First-principles data

crystal  system  method  result
third transition state in the aqueous cleavage of the Ti-O bond of TiF3-OTi(OH)3 (a cluster model of TiO2) by F⁻  3 further explicit waters, etchant at 1 mol/L, a path on which the metal first binds the new group; at this point: Ti-O breaks  B3LYP-D4/C-PCM  d(Ti–O) for the bond to the leaving group 3.218 Å; imaginary-mode frequency νi (magnitude) 59 cm^-1
gaseous TiOCl⁺  singlet, cation of: chlorooxotitanium  ωB97X-D3(BJ)  R_Ti–O 1.543 Å; R_Ti–Cl 2.129 Å; chlorine–titanium–oxygen angle 110 °
the first transition state in the aqueous cleavage of the Ti-O bond of Ti(OH)3-OTi(OH)3 (a cluster model of TiO2) by H3PO4  3 further explicit waters, etchant at 1 mol/L, a path on which the metal first binds the new group; at this point: Ti-O forms  B3LYP-D4/C-PCM  d(Ti–O) for the bond to the leaving group 1.798 Å; imaginary-mode frequency νi (magnitude) 86 cm^-1; length of the forming Ti–O bond 2.870 Å; angle θ between the incipient bond and the bond to the leaving group (LG) 78 °
first transition state in the aqueous cleavage of the Ti-O bond of Ti(OH)3-OSi(OH)3 (a cluster model of a silicate of Ti) by H2O2 (keeping its O-O bond)  3 further explicit waters, etchant at 1 mol/L, a path on which the metal first binds the new group; at this point: Ti-O forms  B3LYP-D4/C-PCM  d(Ti–O) for the bond to the leaving group 2.320 Å; imaginary-mode frequency νi (magnitude) 94 cm^-1; length of the forming Ti–O bond 3.105 Å; angle θ between the incipient bond and the bond to the leaving group (LG) 82 °